DFT results

With r2SCAN+rVV10, we obtain for Ge(100)-(2×1), with one H on each dimer atom, after replacing 3.1 H per nm² by Cl (1.28 nm² cell) (remark: this method missed its lab check on level shifts) a ΔE_vac vs. the unmodified surface (referenced to the potential deep in the slab) of 1.05 eV.
With RPBE//r2SCAN+rVV10, we obtain for initially bare β-Si3N4(10-10), after adsorbing 4.5 HBr per nm² (1.32 nm² cell) (remark: a rebuilt layer, which a real surface needn't reach) a ΔE_vac vs. the unmodified surface (referenced to the potential deep in the slab) of -0.41 eV.